{"compound": "Fe2CaSrO5", "space_group": "P4/mmm, no. 123", "method": "r²SCAN", "volume per atom [Å3/atom]": 12.4}
{"compound": "Mn2CuF6", "space_group": "Pca21, no. 29", "method": "r2SCAN+U", "volume per atom [Å3/atom]": 11.4}
{"compound": "AlFe3O6", "space_group": "R3, no. 146", "method": "r2SCAN+U", "magnetic moment [μB per atom]": 0.50}
{"compound": "Rb7Ba2Ni", "space_group": "C2/m", "method": "r²SCAN", "enthalpy of formation [eV per atom]": 0.04}
{"compound": "β-calcium nitride", "measured": "Ca3N2 (Ia-3): density 2.63 g/cm³ (288 to 298 K); Ca3N2 (α, anti-bixbyite, Ia-3): band gap 1.55 eV", "method": "r2SCANh", "calculated lowest direct bandgap [eV]": 1.93, "volumetric mass density [g/cc]": 2.73, "ΔE vs. competing phases [meV/atom]": 19}
{"compound": "BeBaSi2Te6", "space_group": "P1, no. 1", "method": "HSEsol", "magnetic moment [μB per atom]": 0.00}
{"compound": "BaMnB2O6", "space_group": "R-3, no. 148", "method": "r2SCAN+rVV10", "enthalpy of formation [eV per atom]": -2.66}
{"compound": "TcVLi4O8", "space_group": "F-43m, no. 216", "method": "r²SCAN", "calculated E_g [eV]": 2.13}